Calculated properties

HSE06 on r2SCAN geometries run on amorphous In-Zn oxide (In:Zn = 5:1), In atom (bonded to 5 O; 2.83 Å from the defect) at interstitial H (charge +1; as a hydroxyl; nearest metals Zn at 2.4 Å, In at 2.6 Å, Zn at 2.7 Å, In at 2.7 Å and In at 2.8 Å) (remark: such values missed their lab check, which had only other elements; a learned potential made the glass) finished: quadrupole coupling constant C_Q of ¹¹⁵In = 315 MHz
r²SCAN run on a-In-Zn-O (cation ratio In:Zn = 2:1), In atom (bonded to 6 O; 2.87 Å from the defect) at interstitial H (charge -1; as a hydroxyl; nearest metals Zn at 2.3 Å, In at 2.5 Å, In at 2.7 Å, In at 2.8 Å and In at 2.9 Å) (remark: such values missed their lab check, which had only other elements; a learned potential made the glass; it may ionize in a larger cell; metals trap two of the electrons, and in HSE06 such forms are almost never as stable as charge +1) finished: quadrupole coupling constant C_Q of ¹¹⁵In = -153 MHz, quadrupolar asymmetry = 0.18
HSE06 on r2SCAN geometries run on amorphous In-Ga-Zn oxide (In:Ga:Zn = 2:3:1), In atom (bonded to 6 O; 3.57 Å from the defect) at interstitial H (charge +1; as a hydroxyl; nearest metals Ga at 2.5 Å, In at 2.6 Å, Ga at 2.7 Å, In at 2.9 Å and Ga at 2.9 Å) (remark: such values missed their lab check, which had only other elements; a learned potential made the glass; the sign means little, as η is near 1) finished: quadrupole coupling constant C_Q of ¹¹⁵In = -167 MHz